First-principles data

Compound & Case & Functional & d(C_ads–Ir_surf), shortest [angstrom] & d(N_ads–Ir_surf), shortest [angstrom] & C–H bond length in the adsorbate [angstrom] & C–N bond length in the adsorbate [angstrom] & N–H bond length in the adsorbate [angstrom] \\
\hline
CHNH2 adsorbed on F-precovered Ir(111) with 9.7 F atoms per nm² & 1.03 nm² cell & rev-vdW-DF2 & 2.08 & 2.09 & 1.10 & 1.46 & 1.04 \\